{"compound": "trigonal In4 S3 Se2", "space_group": "P-3m1", "method": "DFT (PBEsol)", "D_calc [g/cm³]": 5.68, "energy relative to competing phases [meV/atom]": 39, "Fermi-level density of states [per eV per atom]": 0.22}
{"compound": "MgCo2(AsO4)2", "space_group": "C2/m", "method": "r2SCAN+U", "magnetization M [μB per atom]": 0.0}
{"compound": "cubic zirconium dodecaboride", "space_group": "Fm-3m", "system": "spin-orbit: if heavy", "method": "anisotropic Eliashberg theory in r2SCAN", "anisotropic Eliashberg Tc (r2SCAN, with any spin-orbit correction) [K]": 5.2}
{"compound": "V2O3F", "space_group": "P4/m", "method": "r2SCAN+U", "largest atomic magnetic moment [Bohr magnetons]": 1.45, "magnetisation μ0M [T]": 0.46, "ferromagnetic stabilization energy relative to the lowest competing magnetic order [meV per magnetic atom]": 7}
{"compound": "BaSrMgMoO6", "space_group": "F-43m", "method": "DFT (PBEsol)", "modulus of elasticity in shear [GPa]": 83, "Young's modulus E [GPa]": 207}
{"compound": "orthorhombic Be4 O6 Si1", "space_group": "C222", "method": "DFT (r2SCAN)", "ΔHf [eV/atom]": -2.9}
{"compound": "PrRh2SbN", "space_group": "Cmcm", "method": "DFT (r2SCAN)", "spectral width of the hyperbolic region [eV]": 0.00, "C*ab": 4, "L*": 76, "red–green coordinate a*": 0.00, "CIE b*": 4, "lowest principal plasma energy [eV]": 2.76}
{"compound": "LiBa2SrGaP2H2S", "space_group": "Pmm2", "system": "(001) surface", "method": "DFT (r2SCAN)", "E_surf [J/m²]": 0.7}